Calculated properties

## tetragonal Ag₂AuO₄TiTl (P4̄2m)
HSE results
volume: 21 Å³/atom